Calculated properties

We ran PBEsol on a CaCo4In6(001) slab (I-42m) (14.3 Å thick layer) and found that its E_surf is 1.4 J/m2.
We ran LDA on a WRhPt(100) slab (I4mm) (5.5 Å thick layer) (remark: doubtful: it includes the strain energy of another functional's geometry) and found that its E_surf is 3.3 J/m2.
When a LaFe2Si(11-20) slab (R3m) (5.9 Å thick layer) is calculated with PBEsol, the E_surf is 1.9 J/m2.
We ran r2SCAN on a Cd3Zn2Se2Te3(11-20) slab (R3m) (6.5 Å thick layer) and found that its E_surf is 0.3 J/m2.
We ran r2SCAN+SOC on a Zr2PtGe(010) slab (P2_1/m) (3.9 Å thick layer) and found that its E_surf is 1.9 J/m2.
When a gadolinium oxytelluride(101) slab (I4/mmm) (3.7 Å thick layer) is calculated with MACE-MPA-0 (machine-learned potential), the E_surf is 0.8 J/m2.
When a MnNi3Zn2(10-10) slab (P-3m1) (3.5 Å thick layer) is calculated with HSE12 (remark: doubtful: it includes the strain energy of another functional's geometry), the E_surf is 1.8 J/m2.
We ran r2SCAN+D3(BJ) on a Na4CdAs2(11-20) slab (R-3m) (7.7 Å thick layer) (remark: doubtful: it includes the strain energy of another functional's geometry) and found that its E_surf is 0.5 J/m2.
When the (010) surface of Ga2AlAs3 (Cc) (3.5 Å film) is calculated with HSE06, the E_surf is 0.5 J/m2.
When an Y3RhAl3Sn2(10-10) slab (P-62m) (12.4 Å thick layer) is calculated with r2SCAN+SOC (remark: doubtful: it includes the strain energy of another functional's geometry), the E_surf is 1.1 J/m2.
We ran BEEF-vdW on the (100) surface of Pt3Cu4 (I4/mmm) (6.8 Å film) (remark: doubtful: it includes the strain energy of another functional's geometry) and found that its E_surf is 1.6 J/m2.
We ran HSE06 on a HfTiNbPd(110) slab (P4mm) (4.6 Å thick layer) (remark: doubtful: it includes the strain energy of another functional's geometry) and found that its E_surf is 1.9 J/m2.
When a VAu3(0001) slab (P6_3/mmc) (6.9 Å thick layer) is calculated with PBEsol (remark: not the ground state), the E_surf is 1.3 J/m2.
When the (001) surface of ScBi3S6 (P21/m) (11.0 Å film) is calculated with PBEsol, the E_surf is 0.3 J/m2.
When a Sr5CaO6(010) slab (C2/m) (10.8 Å thick layer) is calculated with r2SCAN, the E_surf is 1.3 J/m2.
When the (010) surface of Ru2CoNiGe4 (Cm) (3.7 Å film) is calculated with PBEsol, the E_surf is 1.7 J/m2.
We ran LDA on the (10-10) surface of MgTiN2 (R-3m) (4.3 Å film) (remark: doubtful: it includes the strain energy of another functional's geometry) and found that its E_surf is 3.1 J/m2.
When a Si5CGe4(010) slab (Cm) (5.6 Å thick layer) is calculated with PBEsol, the E_surf is 1.2 J/m2.
We ran optPBE-vdW on a CdSnZn2Te4(100) slab (C2/m) (13.7 Å thick layer) (remark: doubtful: it includes the strain energy of another functional's geometry) and found that its E_surf is 0.3 J/m2.
When a gallium orthotantalate(001) slab (C2/m) (19.1 Å thick layer) is calculated with LDA (remark: doubtful: it includes the strain energy of another functional's geometry), the E_surf is 0.7 J/m2.
We ran PET-OMat-S (machine-learned potential) on the (110) surface of MgScNi (P4/mmm) (9.0 Å film) and found that its E_surf is 1.1 J/m2.
When a NbPtGe(001) slab (Pnma) (15.0 Å thick layer) is calculated with r2SCAN+SOC (remark: doubtful: it includes the strain energy of another functional's geometry), the E_surf is 1.9 J/m2.
We ran optB88-vdW on a PtAl4Si(10-10) slab (R-3m) (4.9 Å thick layer) (remark: doubtful: it includes the strain energy of another functional's geometry) and found that its E_surf is 1.2 J/m2.
We ran SevenNet-0 (machine-learned potential) on the (100) surface of Ruddlesden-Popper Sr2TiO4 (I4/mmm) (5.8 Å film) and found that its E_surf is 1.0 J/m2.
When a BaGa2Ge2(100) slab (Cmcm) (8.8 Å thick layer) is calculated with r2SCAN, the E_surf is 0.7 J/m2.
When the (010) surface of Co2PtNi3 (Amm2) (6.4 Å film) is calculated with PET-OMat-S (machine-learned potential), the E_surf is 2.3 J/m2.
When a W4C3(11-20) slab (R-3m) (7.5 Å thick layer) is calculated with TM (remark: doubtful: it includes the strain energy of another functional's geometry), the E_surf is 2.9 J/m2.
We ran r2SCAN+SOC on a Sr2Pd2Bi3(100) slab (C2/m) (15.9 Å thick layer) (remark: doubtful: it includes the strain energy of another functional's geometry) and found that its E_surf is 0.4 J/m2.
We ran HSE06 on a ScAu4(001) slab (I4/m) (4.0 Å thick layer) (remark: doubtful: it includes the strain energy of another functional's geometry) and found that its E_surf is 1.3 J/m2.
We ran revTPSS on a PtSbAs(001) slab (P2_13) (15.6 Å thick layer) (remark: doubtful: it includes the strain energy of another functional's geometry) and found that its E_surf is 1.0 J/m2.
We ran LDA on an InAl3As3Sb(11-20) slab (P3m1) (4.2 Å thick layer) (remark: doubtful: it includes the strain energy of another functional's geometry) and found that its E_surf is 0.6 J/m2.
We ran mBEEF on a Mg3Y3Pt2Al(10-10) slab (P-62m) (6.4 Å thick layer) (remark: doubtful: it includes the strain energy of another functional's geometry) and found that its E_surf is 1.3 J/m2.